[rSCAN] TiMoZnAl [Pmmm]: density of states N(E) averaged over approximately EF ± 0.2 eV = 0.466 states/eV per atom, Fermi-surface average of vF = 4.449 10⁵ m/s
[PBEsol] MgScAu₂ [P6₃/mmc]: density of states N(E) averaged over approximately EF ± 0.2 eV = 0.651 states/eV per atom, Voigt–Reuss–Hill shear modulus = 37.25 GPa, Hill-averaged Young's modulus = 100.1 GPa, c11 = 163.6 GPa, c12 = 74.58 GPa, c13 = 69.05 GPa
[HSE06] Zr5Zn [P-62m]: density of states N(E) averaged over approximately EF ± 0.2 eV = 0.478 states/eV per atom
[r2SCAN+D3(BJ)-ATM+SOC] Hf₂TiSe₄Te₂ [P3m1], +6.75% shear strain between [11-20] and [0001]: density of states N(E) averaged over approximately EF ± 0.2 eV = 0.218 states/eV per atom, E(ε) − E(0) = 3.708 meV atom⁻¹, shearing stress = 0.653 GPa
[PBEsol] BaMg₂Cu₂ [I4/mmm]: density of states N(E) averaged over approximately EF ± 0.2 eV = 0.555 states/eV per atom, Voigt–Reuss–Hill shear modulus = 17.72 GPa, Hill-averaged Young's modulus = 46.60 GPa, c11 = 58.82 GPa, c12 = 32.20 GPa, c13 = 32.97 GPa
[optB88-vdW] ZrTiV2N4 [Pmmm]: density of states N(E) averaged over approximately EF ± 0.2 eV = 0.671 states/eV per atom
[LDA] TaNb₃C₄ [Pm3̄m]: density of states N(E) averaged over approximately EF ± 0.2 eV = 0.363 states/eV per atom
[r2SCAN] RuRh [P6̄m2]: density of states N(E) averaged over approximately EF ± 0.2 eV = 1.072 states/eV per atom, Fermi-surface average of vF = 4.707 10⁵ m/s, isotropically averaged Drude plasma energy = 7.721 eV, unscreened plasma energy in the basal plane = 7.964 eV, intraband plasma energy for polarisation parallel to the c axis = 7.210 eV, product of resistivity and electron mean free path, averaged over directions = 4.848 10⁻¹⁶ Ω m²
[r2SCAN] Zr₃ScCd₄ [I4mm], on the lattice of Zr3ScAu4: density of states N(E) averaged over approximately EF ± 0.2 eV = 0.513 states/eV per atom
[r2SCAN] FeIr4Ge3 [P4/mmm]: density of states N(E) averaged over approximately EF ± 0.2 eV = 0.754 states/eV per atom, spin polarization P close to the Fermi level = -24.49 %, largest local spin magnetic moment μ_spin = 3.313 μB
[WC] Ti₃WIr₂ [P4/mmm]: density of states N(E) averaged over approximately EF ± 0.2 eV = 0.701 states/eV per atom
[r2SCAN] Al₅N₂As₃ [R3m], at 3 GPa: density of states N(E) averaged over approximately EF ± 0.2 eV = 0.041 states/eV per atom
[WC] Nb2TaRh [P4/mmm]: density of states N(E) averaged over approximately EF ± 0.2 eV = 0.930 states/eV per atom, Fermi-surface average of vF = 3.654 10⁵ m/s
[TM] LaAuSi [P6₃/mmc]: density of states N(E) averaged over approximately EF ± 0.2 eV = 0.565 states/eV per atom
[HSE06] LaY₂NO₂ [P3̄m1], on the lattice of LaSc2NO2: density of states N(E) averaged over approximately EF ± 0.2 eV = 0.164 states/eV per atom
[mBEEF] PbGe₆Si [P3m1]: density of states N(E) averaged over approximately EF ± 0.2 eV = 0.104 states/eV per atom
[SCAN+rVV10] Ti5Nb [P-62m]: density of states N(E) averaged over approximately EF ± 0.2 eV = 1.401 states/eV per atom
[r2SCAN-L] HfNiP [P-6m2]: density of states N(E) averaged over approximately EF ± 0.2 eV = 0.546 states/eV per atom, Fermi-surface average of vF = 4.154 10⁵ m/s
[SOGGA] TiZr₂ [P6/mmm]: density of states N(E) averaged over approximately EF ± 0.2 eV = 1.063 states/eV per atom, Fermi-surface average of vF = 2.868 10⁵ m/s
[r2SCAN+SOC] Nb₂Pb [I4/mmm]: density of states N(E) averaged over approximately EF ± 0.2 eV = 0.404 states/eV per atom, Fermi-surface average of vF = 4.511 10⁵ m/s
[TASK] Hf2Ge [I4/mcm], +1.5% shear strain between [001] and [110]: density of states N(E) averaged over approximately EF ± 0.2 eV = 0.276 states/eV per atom
[WC] SrAg₅ [F4̄3m], at 0.5 GPa (remark: doubtful): density of states N(E) averaged over approximately EF ± 0.2 eV = 0.480 states/eV per atom
[vdW-DF-cx] Sc₃Cu₂Al [P4/mmm], on the lattice of Ti3Cu2Al: density of states N(E) averaged over approximately EF ± 0.2 eV = 0.916 states/eV per atom
[BLYP+SOC] SrMgAu₂Si₂ [P3̄m1]: density of states N(E) averaged over approximately EF ± 0.2 eV = 0.375 states/eV per atom